Compound	Symmetry	Theory	Remark	Energy of mixing ΔE_mix (reference states: Pt4GeSi3 and Pd4GeSi3, both in space group Pm) [meV per atom]
Pd2Pt2GeSi3	Pm	LAK	doubtful: it includes the strain energy of another functional's geometry	-13.50